Computed values

Pt3Al (space group Pm-3m), Pd substituting for Al, 25% Pd / WC+SOC / density of states within about 0.4 eV of the Fermi level 0.831 states/eV per atom